compound & space group & case & method & remark & result \\
\hline
NiCo$_{2}$Ge$_{2}$ & P4/mbm & at p = 5 GPa & r²SCAN & - & electronic density of states near the Fermi level (within about 0.2 eV) 0.650 states/eV per atom \\
HfSnS2Se2 & Cm & - & r2SCAN+rVV10 & - & electronic density of states near the Fermi level (within about 0.2 eV) 0.084 states/eV per atom \\
VNi7Ge2 & I4/mmm & at 2 GPa & r²SCAN & - & electronic density of states near the Fermi level (within about 0.2 eV) 0.429 states/eV per atom \\
AgCu$_{8}$ & P$\bar{3}$1m & - & WC & doubtful: the k-mesh, or the interpolation on it, may be too coarse & electronic density of states near the Fermi level (within about 0.2 eV) 0.269 states/eV per atom \\
HfAu4 & I4/m & - & r²SCAN & - & electronic density of states near the Fermi level (within about 0.2 eV) 0.248 states/eV per atom \\
CoNiP & P4/nmm & - & SCAN & doubtful: the average over energy may be far from the value at the Fermi level itself, and can even change the other way & electronic density of states near the Fermi level (within about 0.2 eV) 0.162 states/eV per atom \\
PtCuNi & P3m1 & - & GGA-PBEsol & - & electronic density of states near the Fermi level (within about 0.2 eV) 1.249 states/eV per atom; spin polarization near the Fermi level -44.17 %; largest single-site spin moment (m$_{max}$) 0.662 Bohr magnetons \\
AuCo$_{2}$InSn$_{4}$ & P$\bar{3}$m1 & - & r²SCAN & - & electronic density of states near the Fermi level (within about 0.2 eV) 0.542 states/eV per atom \\
CaPd5 & F-43m & - & r²SCAN & - & electronic density of states near the Fermi level (within about 0.2 eV) 0.651 states/eV per atom \\
SrNiCuSi & P6$_{3}$mc & +0.8% axial strain in the [11$\bar{2}$0] direction & r²SCAN & - & electronic density of states near the Fermi level (within about 0.2 eV) 0.412 states/eV per atom; energy relative to the unstrained structure 0.468 meV atom⁻¹; axial stress under uniaxial loading (tensile positive) 1.139 GPa \\
MoSnPtTe$_{6}$ & Cm & - & GGA-PBEsol & - & electronic density of states near the Fermi level (within about 0.2 eV) 0.620 states/eV per atom \\
TiWAs$_{2}$ & Pmc2$_{1}$ & - & GGA-PBEsol & - & electronic density of states near the Fermi level (within about 0.2 eV) 0.390 states/eV per atom \\
ScAgNiGa & P6$_{3}$mc & - & TM & - & electronic density of states near the Fermi level (within about 0.2 eV) 0.549 states/eV per atom \\
Ba$_{2}$NbO$_{4}$ & I4/mmm & - & GGA-PBEsol & - & electronic density of states near the Fermi level (within about 0.2 eV) 0.378 states/eV per atom; Voigt–Reuss–Hill shear modulus 54.37 GPa; isotropic Young's modulus in the Voigt–Reuss–Hill (VRH) scheme 142.2 GPa; elastic constant C$_{11}$ 231.9 GPa; elastic constant C$_{12}$ 62.46 GPa; elastic constant C$_{13}$ 79.85 GPa \\
MoAl$_{8}$ & I4/mmm & - & PBEsol+SOC & - & electronic density of states near the Fermi level (within about 0.2 eV) 0.496 states/eV per atom \\
NiPdTi$_{2}$ & Pm & - & vdW-DF-cx & - & electronic density of states near the Fermi level (within about 0.2 eV) 1.054 states/eV per atom; Fermi velocity averaged over the Fermi surface 2.635 10⁵ m/s \\
TiCoPtAl & Pmma & -0.75% axial strain in the [010] direction & GGA-PBEsol & - & electronic density of states near the Fermi level (within about 0.2 eV) 0.626 states/eV per atom; energy relative to the unstrained structure 0.208 meV atom⁻¹; axial stress under uniaxial loading (tensile positive) -0.878 GPa \\
Ni$_{3}$Sb & P6$_{3}$/mmc & at p = 10 GPa & GGA-PBEsol & - & electronic density of states near the Fermi level (within about 0.2 eV) 0.720 states/eV per atom \\
Nb5W2 & I4/mmm & - & r²SCAN & - & electronic density of states near the Fermi level (within about 0.2 eV) 0.931 states/eV per atom \\
NiSbSn & R-3m & -1.5% biaxial strain in the (0001) plane, other dimensions held & r²SCAN & - & electronic density of states near the Fermi level (within about 0.2 eV) 0.474 states/eV per atom; energy relative to the unstrained structure 6.071 meV atom⁻¹; mean biaxial stress (tension positive) -3.119 GPa \\
Ta4Re3 & I4/mmm & - & r²SCAN & - & electronic density of states near the Fermi level (within about 0.2 eV) 0.191 states/eV per atom \\
Hg$_{4}$SnS$_{3}$Te$_{2}$ & R3m & - & rev-vdW-DF2 & - & electronic density of states near the Fermi level (within about 0.2 eV) 0.346 states/eV per atom \\
MnP-type palladium monogermanide & - & at p = 7.5 GPa & optPBE-vdW & - & electronic density of states near the Fermi level (within about 0.2 eV) 0.248 states/eV per atom \\
CsBe$_{4}$As$_{2}$P & C2/m & - & PBEsol+SOC & - & electronic density of states near the Fermi level (within about 0.2 eV) 0.057 states/eV per atom \\